Calculated properties

Formula & Space group & System & Functional & Remark & Result \\
\hline
(010)-oriented monoclinic HfO2 between two (001)-oriented TiN electrodes with O added at an areal density of 3.7 nm⁻² & - & Ti atom (bonded to 5 N at 2.06 to 2.13 Å; 2.2 Å from the defect's centre; 2.1 Å into the electrode from the electrode's outer plane) at an N vacancy (4.2 Å into the electrode from the electrode's outer plane) in a stack & LAK ΔSCF on r²SCAN geometries & atoms' shifts narrowly missed their lab check; one small model of the interface & core-level Ti 2p3/2 binding energy (from the Fermi level, calibrated to one measured line) 454.72 eV; core-level Ti 2p binding-energy shift (relative to the mean line inside the electrode without the defect) -0.12 eV \\
gas-phase reaction Ta2Br10 → 2 TaBr5 & - & - & optB88-vdW//PBE0-D3(BJ) & not checked against measurements & dissociation enthalpy at 298 K 50.0 kJ/mol \\
otherwise uncovered (10-10) surface of InN & - & reaction Mg(C5H5)2(g) + NH2* → NH(MgC5H5)* + C5H6(g) (exchange with a surface group; the two bonds swap partners) at a surface In atom, a neighbouring N bears H, 1.61 nm² cell & rev-vdW-DF2//r²SCAN+rVV10 & not checked against measurements; a higher saddle may lie on the way; a lower path may exist; the saddle covers only a later part of the step; the surface rearranged as it relaxed & activation barrier (from the start of the path) 2.19 eV; transition-state energy (relative to the separated reactants) -0.07 eV; reverse barrier (from the adsorbed products) 1.21 eV \\
imidazole adsorbed on bare Ru(0001) & - & coverage 0.99 per nm², intact & vdW-DF2 & the same calculation in r2SCAN+rVV10 missed its lab check & adsorption energy (negative if bound) -1.08 eV \\
splitting of chemisorbed SiH3I into adsorbed SiH3 and an iodine adatom on Si-terminated NiSi2(111) & - & - & rev-vdW-DF2 & not checked against measurements & reaction energy (each species adsorbed separately) -1.00 eV \\
gas-phase reaction CoCp(CO)2 + SiCl(OSiH3)3 → CoCl(CO)2 + Si(OSiH3)3(cyclo[CHCHCHCHCH]) & - & second reactant: a molecular model of a chloride; surface modeled: silica & ωB97M-V//ωB97X-D3(BJ) & not checked against measurements & reaction enthalpy at 298 K 92.0 kJ/mol; Gibbs energy of reaction at 100 °C and 1 bar 87.7 kJ/mol; Gibbs energy of reaction at 200 °C and 1 bar 86.1 kJ/mol; Gibbs energy of reaction at 300 °C and 1 bar 84.4 kJ/mol; Gibbs energy of reaction at 400 °C and 1 bar 82.7 kJ/mol \\
silicon carbide & P63mc & PKA on the Si sublattice, 4H polytype, on one of the polytype's inequivalent sites, bonded to 4 C, 192-atom cell at 0 K, kicked along [1 -0.01 -0.99 -0.23], 4° from pointing at a bonded neighbour, on a line that passes 0.1 Å from the C atom 1.9 Å ahead, one trajectory after a recoil of 20.6 eV & r²SCAN & not checked against measurements & potential energy over the perfect crystal's (at the trajectory's highest frame) 17.47 eV \\
electron-induced ion-pair dissociation of gaseous PH(SiH3) into SiH3⁺ and PH⁻ & - & - & r²SCAN-D4//ωB97X-D3(BJ) & not checked against measurements & thermochemical threshold energy at 0 K 10.10 eV \\
c-silicon & - & nickel-sulfur pair (Ni_i–S_Si), net spin 1 μB at charge +1 and 0 μB at charge 0, in a metastable form at charge +1 & HSE & it has rearranged away from the named sites; such energies were too low in their lab check & vertical emission energy if radiative (electron capture at charge +1) 0.41 eV; vertical photoionization energy (electron release from charge 0) 0.84 eV; vertical emission energy if radiative (hole capture at charge 0) 0.30 eV; vertical photoionization energy (hole release from charge +1) 0.73 eV \\
Ne–Fe pair (neutral atoms, isolated) & - & lowest electronic state found, the interaction energy over the bare nuclei's repulsion & scalar-relativistic r²SCAN & not checked against measurements & screening function (1.6 Å apart) 0.00110; screening function (1.8 Å apart) 0.000515; screening function (2 Å apart) 0.000265; screening function (2.2 Å apart) 0.000151; screening function (2.4 Å apart) 9.08e-05; screening function (2.6 Å apart) 5.53e-05 \\
bond scission of adsorbed COOH that gives COH* and O* on tungsten (110) & - & - & r²SCAN+rVV10//rev-vdW-DF2 & not checked against measurements & reaction energy (each species adsorbed separately) -1.83 eV \\
next CH3 adsorbed on the (111) face of rhodium with an existing adlayer of 6.0 CH3/nm² & - & 1.01 nm² cell & RPBE//rev-vdW-DF2 & the same calculation in rev-vdW-DF2 missed its lab check on clean surfaces & adsorption energy (negative if bound) -1.14 eV; change in adsorption energy from the clean surface (positive if weaker) 0.28 eV \\